DFT results

Crystal & Functional & Work of separation [J m⁻²] & Minimum interfacial distance [angstrom] & Interfacial dipole shift [eV] \\
\hline
MoS2(0001) (P63/mmc)/GdTaO4(001) (P2/c) interface & r2SCAN+rVV10 & 0.349 & 2.96 & -0.146 \\